ordered Sc0.125Al0.875N (space group Cm), Ir dopant on a Sc site (Ir_Sc), ordered phase of the alloy
functional: HSE06 hybrid DFT
closest iridium–nitrogen distance, charge state +2: 1.90 Å
displacement of Ir from the lattice site in charge state +2: 0.12 Å
closest iridium–nitrogen distance, charge state +1: 1.94 Å
displacement of Ir from the lattice site in charge state +1: 0.16 Å
closest iridium–nitrogen distance, charge state 0: 2.03 Å
displacement of Ir from the lattice site in charge state 0: 0.09 Å